compound, case, theory, remark, result
HCl(a) → Cl(a) + H(a) on the Ir(111) surface predosed with oxygen to a coverage of 5.8 atoms/nm², in-plane cell area 1.03 nm², RPBE//rev-vdW-DF2, not checked against measurements; an adsorbed state may be short-lived, ΔE of reaction with adsorbates at infinite separation -0.59 eV
the reaction Mo(cyclo[C(CH2)CHCHCHCHCH])* → Mo* + cyclo[C(CH2)CHCHCHCHCH]* on Mo(110), -, rev-vdW-DF2, this method puts whole depositions too far uphill, ΔE of reaction with adsorbates at infinite separation -0.05 eV
reaction NH3* + O* → NH2* + OH* on the Ru(10-15) surface, -, RPBE//rev-vdW-DF2, not checked against measurements, ΔE of reaction with adsorbates at infinite separation -0.18 eV
clean (001) surface of C54-type TiSi2, "reaction BuPO3H2 → C4H10O3P* + H* (by C-H scission; BuPO3H2 = butylphosphonic acid), A = 1.57 nm² per cell", optB88-vdW//r2SCAN+rVV10, not checked against measurements; other bonds change too; the slab has a lower form, reaction energy from the separated reactants to the adsorbed products -1.34 eV
the reaction CH3CH2CH3* → CH3CH2CH2* + H* on Rh(111), -, rev-vdW-DF2, not checked against measurements, ΔE of reaction with adsorbates at infinite separation 0.07 eV
the reaction CH3CCH* → CH2CCH* + H* on W(110), -, r2SCAN+rVV10//rev-vdW-DF2, not checked against measurements, ΔE of reaction with adsorbates at infinite separation 0.03 eV
elementary step Al(Me-AMD)I* → Al(Me-AMD)* + I* over the Al–Ni-terminated (110) surface of NiAl, "Me-amd: N,N'-dimethylacetamidinate", RPBE//rev-vdW-DF2, this method puts whole depositions too far uphill, ΔE of reaction with adsorbates at infinite separation -0.32 eV
"*SiHBr → *SiH + *Br on t-MoSi2(112) (tetragonal phase, Si-terminated)", -, r2SCAN+rVV10//rev-vdW-DF2, not checked against measurements; the surface itself rearranges, ΔE of reaction with adsorbates at infinite separation -0.40 eV
"amorphous SiO2 with a methylated surface, used as a model of SiOCH, having 2.8 Si-CH3 and 1.4 OH per square nanometer", "reaction [C5H9O2]* + Ru(EtCp)2 → EtCp* + [C5H9O2]Ru(EtCp) (Ru(EtCp)2 = bis(ethylcyclopentadienyl)ruthenium) at a full inhibitor layer of pivalic acid (bound by tBuCOOH + OH* → C5H9O2* + H2O; 0.7 per nm²), A = 1.45 nm² per cell", optB88-vdW//r2SCAN+rVV10, not checked against measurements; one patch of a glass that a learned potential made; the slab may have a lower form, reaction energy between isolated reactants and isolated products 2.63 eV
clean Cu(111) surface, "reaction [C2H3O2]* + HfCp2Cl2 → Cl* + [C2H3O2]Hf(C5H5)2Cl* (HfCp2Cl2 = dichlorobis(cyclopentadienyl)hafnium) at a full inhibitor layer of acetic acid (bound by AcOH → C2H3O2* + ½ H2; 6.7 per nm²), A = 1.48 nm² per cell", optB88-vdW//r2SCAN+rVV10, "not checked against measurements; a surface atom is drawn up, over an unknown barrier", reaction energy from the separated reactants to the adsorbed products 0.29 eV
elementary step CH3CCH2* + * → CH2CCH2* + H* on θ-CuAl2(001) with Al termination, -, rev-vdW-DF2, not checked against measurements, ΔE of reaction with adsorbates at infinite separation 0.50 eV
"NH2_ads + O_ads → NH_ads + OH_ads on Mo2N(001) (β phase, Mo/N-terminated)", -, optB88-vdW//rev-vdW-DF2, not checked against measurements, ΔE of reaction with adsorbates at infinite separation 0.12 eV
amorphous HfO2 with 6.7 OH per nm², "reaction O-H* + HfCp(NMe2)3 → O-Hf(C5H5)(NMe2)2* + HNMe2 (HfCp(NMe2)3 = (cyclopentadienyl)tris(dimethylamido)hafnium) at a full inhibitor layer of butanethiol (bound by BuSH + OH* → C4H9S* + H2O; 3.3 per nm²), less one molecule per cell,, 1.19 nm² cell", rev-vdW-DF2//r2SCAN+rVV10, not checked against measurements; one patch of a glass that a learned potential made; the separated products may be too high, reaction energy between isolated reactants and isolated products -1.23 eV
amorphous-phase Al3O3N, "reaction Al-N + H2O → Al-OH + H-N of one molecule with one Al-N bond, lowest value found among bonds of this type", r2SCAN on r2SCAN+rVV10 geometries, the same calculation in r2SCAN+rVV10 missed its lab check on reaction energies; a learned potential made the glass; the search is unsure in glasses with a metal; the attacked bond doesn't fully break, energy of the product minus that of the free molecule plus the empty glass -1.02 eV
amorphous Si3N4 surface with 4.3 NH2 nm⁻² and 4.3 NH nm⁻², "reaction [C4H7O2]* + HfCl4 → Cl* + [C4H7O2]HfCl3 at a full inhibitor layer of butanoic acid (bound by nPrCOOH + NH2* → C4H7O2* + NH3; 4.3 per nm²), A = 1.16 nm² per cell", optB88-vdW//r2SCAN+rVV10, not checked against measurements; its edge-sharing tetrahedra may be unusually reactive; one patch of a glass that a learned potential made; the separated products may be too high; the slab has a lower form, reaction energy between isolated reactants and isolated products 0.40 eV
the reaction Al(N(CH3)2)F* → AlF* + N(CH3)2* on Al/Ir-terminated IrAl(110), -, r2SCAN+rVV10//rev-vdW-DF2, this method puts whole depositions too far uphill, ΔE of reaction with adsorbates at infinite separation 0.39 eV
"surface reaction CH3CCHC_ads → CH2CCHC_ads + H_ads on CoSi2(110), Co/Si termination", -, r2SCAN+rVV10//rev-vdW-DF2, not checked against measurements, ΔE of reaction with adsorbates at infinite separation 0.08 eV
Si(100)-(2×1):H with one H on each dimer atom, "etch step (*Si)Si(OH)3 + OH(g) → *Si• + Si(OH)4(g) (OH• breaking the last Si-Si back bond; once the site has reacted with 2 H2O), surface area of 1.18 nm² per cell", RPBE//r2SCAN+rVV10, not checked against measurements, ΔE (separated reactants → separated products) -3.74 eV
amorphous Si42C10O64 cell representing H-free SiOC with 9 at.% C, "reaction Si-O + H2O → Si-OH + H-O of one molecule with one Si-O bond, one bond chosen as representative, 1.63 Å long, coordination 4 O at the attacked Si and 2 Si at the leaving O, angle at that O 134°", r2SCAN on r2SCAN+rVV10 geometries, the same calculation in r2SCAN+rVV10 missed its lab check on reaction energies; the glass is a bond-switching model; the attacked bond doesn't fully break, energy of the product minus that of the free molecule plus the empty glass 0.78 eV
reaction Ta((CH3)3CN)(N(CH3)2)2(NH)* → Ta((CH3)3CN)(N(CH3)2)2N* + H* on N-terminated ε-TaN(10-11), -, r2SCAN+rVV10//rev-vdW-DF2, this method puts whole depositions too far uphill, ΔE of reaction with adsorbates at infinite separation -0.90 eV